| crystal | space group | theory | bulk modulus B<sub>0</sub> [GPa] |
|---|---|---|---|
| Pd5SnAs | P4/mmm | GGA-PBEsol | 173 |
| tetragonal AlGa<sub>2</sub>Pd<sub>4</sub>Sc | No. 123 | GGA-PBEsol | 156 |
| cubic AlLa<sub>3</sub>S | No. 221 | GGA-PBEsol | 57 |
| hexagonal ordered GaTe<sub>0.5</sub>Se<sub>0.5</sub> | No. 187 | PET-OMAD-S+D3(BJ) (machine-learned potential) | 37 |
| cubic CuNiV<sub>6</sub> | No. 200 | GGA-PBEsol | 209 |
| MgZn2Hg3S5Se | Cm | GGA-PBEsol | 63 |
| monoclinic Pt<sub>2</sub>S<sub>4</sub>Se<sub>4</sub>TiZr | No. 12 | BEEF-vdW | 21 |
| orthorhombic C<sub>3</sub>GeNb<sub>3</sub>Sn | No. 38 | GGA-PBEsol | 132 |
| Pd2P | Fm-3m | PET-OMat-S (machine-learned potential) | 153 |
| cubic GaLa<sub>3</sub>O | No. 221 | LDA | 81 |
| monoclinic PS<sub>2</sub>Sc | No. 8 | PET-MAD-S 1.6 (machine-learned potential) | 25 |
| tetragonal As<sub>2</sub>ScTi<sub>2</sub>Zr | No. 107 | HSE | 133 |
| Hg4CdSSe4 | Imm2 | PET-OMAD-S (machine-learned potential) | 51 |
| monoclinic gallium niobate (GaNbO<sub>4</sub>) | No. 12 | GGA-PBEsol | 181 |
| VWTiRu | F-43m | GGA-PBEsol | 245 |
| trigonal Mo<sub>2</sub>V | No. 164 | PET-OMat-S (machine-learned potential) | 231 |